HSE06 gives a (110)-oriented film of CdSiSb$_2$ (about 9 Å thick (on the ordered crystal's own axes), with As for the outermost Sb) an ionization potential of 5.2 eV.
r2SCAN+rVV10 predicts that a neutral Cr-site vacancy in CrRu$_5$Si$_4$ (No. 123) (40-atom cell, from the pure elements) (remark: not the ground state; doubtful: it includes the strain energy of another functional's geometry) has a defect formation energy of 1.6 eV.
r2SCAN predicts that a neutral Hf-on-vanadium antisite defect (site 2 of 3) in HfNb$_2$V$_3$N$_6$ (No. 156) (48-atom cell) (remark: doubtful: the average over energy may be far from the value at the Fermi level itself, and can even change the other way) has a density of states within about 0.4 eV of the Fermi energy of 0.348 states/eV per atom.
MACE-MPA-0 (machine-learned potential) predicts that the (010) surface of SnGe4Si (Cm) (8.2 Å film, hydrogen-capped) has a surface energy referenced to the bulk and molecular H$_2$ of 0.279 J m-2.
r2SCAN+D3(BJ) predicts that a free-standing 2D crystal of Zr$_3$TaTe$_8$ (No. 166) (2 layers) has a workfunction of 4.7 eV.
SevenNet-0 (machine-learned potential) gives the (110) surface of Sc3Au2Cu (P4/mmm) (11.7 Å film) a surface energy per unit area of 0.9 J m-2.
PBEsol predicts that MnPSe4 (C2/m) has a density of states within about 0.2 eV of the Fermi energy of 0.248 states/eV per atom, an electron spin polarization in an energy window around E$_F$ of -5.56 % and a largest single-site spin moment (m$_{max}$) of 2.599 μB.
PBEsol gives BaZn2Al2Ga3 (Cm) a mean atomic volume of 20 A^3/atom.
MACE-MPA-0 (machine-learned potential) gives Be2SnPbPAs3 (P1) an incompressibility of 68 GPa.
HISS gives the (100) facet of Nb$_2$TiMoC$_4$ (No. 119) (8.8 Å film) a density of states within about 0.2 eV of the Fermi energy of 0.350 states/eV per atom.
r2SCAN+D3(BJ)+SOC gives the neutral Ar interstitial in BaZnGa$_2$Al (No. 119) (25-atom cell) a density of states within about 0.4 eV of the Fermi energy of 0.255 states/eV per atom.
r2SCAN gives the (100) surface of TiTa2Ge2 (P4/mbm) (6.7 Å film) a workfunction of 4.3 eV.
BEEF-vdW predicts that the (10-10) facet of TiAl$_2$ (No. 194) (8.8 Å film) has a calculated E$_g$ of 0.0 eV.
HSE06 gives the (110) facet of Sc$_3$Rh$_2$Al (No. 123) (9.1 Å film) (remark: doubtful: it includes the strain energy of another functional's geometry) a surface energy per unit area of 1.6 J m-2.
r2SCAN gives the (110) surface of LiI (Fm-3m) (6.3 Å film) an EA of 1.9 eV. In the lab, LiI (Fm-3m) shows an electron affinity of 1.4 eV.
r2SCAN gives a neutral H interstitial in Al5AsSb4 (I-4) (40-atom cell) a M$_{tot}$ per cell of 1 μB and a largest single-site spin moment (m$_{max}$) of 0.092 μB.
r2SCAN gives a Zr dopant on a Cu site in BaCu$_2$O$_2$ (No. 141) (1 in 12) a M$_{tot}$ per cell of 1 μB and a largest single-site spin moment (m$_{max}$) of 0.189 μB.
LDA predicts that the (100) facet of CaZn$_2$GaAl (No. 119) (6.1 Å film) (remark: doubtful: it includes the strain energy of another functional's geometry) has a surface energy per unit area of 1.4 J m-2.
HISS gives a free-standing 2D crystal of Hf$_2$TiSnS$_8$ (No. 12) (2 layers) an ionization potential of 7.4 eV.
HSE12s gives the (110) facet of TiRu$_2$Ni$_3$Al$_4$ (No. 99) (4.2 Å film) (remark: doubtful: it includes the strain energy of another functional's geometry) a surface energy per unit area of 2.2 J m-2.
PBEsol gives the (010) surface of Ba2HgO2Br2 (C2/m) (6.4 Å film) an EA of 1.9 eV.
r2SCAN+rVV10 predicts that the (11-20) facet of In$_4$AlN$_3$P$_2$ (No. 160) (5.5 Å film) has an EA of 4.4 eV.
vdW-DF-cx predicts that Ba$_6$PdAu$_2$Ag (No. 146) has a density of states within about 0.4 eV of the Fermi energy of 0.585 states/eV per atom.
rev-vdW-DF2 gives ZrClBr$_2$ (No. 63) a mean atomic volume of 29 A^3/atom.
PBEsol predicts that Rb$_3$Lu$_2$ScPo$_6$ (No. 12) (remark: doubtful: it relaxed to a cell whose proportions differ from the given one's by over 8%) has a mean atomic volume of 37 A^3/atom.
LDA gives the (0001) facet of MnCo$_3$ (No. 166) (3.9 Å film) a density of states within about 0.2 eV of the Fermi energy of 1.446 states/eV per atom, an electron spin polarization in an energy window around E$_F$ of -25.48 % and a largest single-site spin moment (m$_{max}$) of 3.259 μB.
HSE06 gives a (100) film of BaMg2Ge2 (about 9 Å thick, with Zn for the outermost Mg) a calculated E$_g$ of 0.0 eV.
HSE06 predicts that the (100) facet of Sr$_2$Sb$_2$Te (No. 139) (4.3 Å film) has an ionization potential of 4.1 eV.
r2SCAN gives the (10-10) facet of BaMgAu$_2$Zn$_2$ (No. 164) (7.8 Å film) a workfunction of 2.8 eV.
r2SCAN gives half-Heusler HfRhAs (No. 216) a lattice parameter along the a axis of 6.037 Å, a density of 10.76 g/cc, a nearest-neighbor distance averaged over all atoms of 2.614 Å and an average distance d$_{avg}$ from Rh to the 8 nearest atoms of 2.614 Å.
SCAN+rVV10 gives the (100) facet of Y$_2$GaSi$_2$ (No. 71) (6.0 Å film) (remark: doubtful: it includes the strain energy of another functional's geometry) a surface energy per unit area of 1.5 J m-2.
SCAN+rVV10 predicts that MoCu (No. 123) (remark: doubtful: it includes the strain energy of another functional's geometry) has an E$_f$ of 0.3 eV atom⁻¹.